Computed values

scission of SiCl$_{3}$I* into SiCl$_{3}$* and I* on the (011) face of IrSi terminated by Si (axes b < a < c)
functional: RPBE//rev-vdW-DF2
transition-state level on the energy profile, with the gas-phase reactant as zero: 0.75 eV

the gas-phase ion-pair formation e⁻ + Zr(MeCp)(OMe) → Zr(MeCp)⁺ + OCH3⁻ + e⁻
functional: B2GP-PLYP-D3(BJ)//ωB97X-D3(BJ)
remark: not checked against measurements
thermochemical reaction threshold ΔE(0 K): 9.13 eV